Simulation summary

SnMoS4 [P-6m2, hexagonal], +1.5% biaxial strain in the (0001) plane; PBE+D3(BJ); strain normal to the (0001) plane: -0.651 %
γ-gallium(II) selenide [R3m, rhombohedral], +1% biaxial strain in the (0001) plane; r2SCAN+D3(BJ); strain normal to the (0001) plane: -0.694 %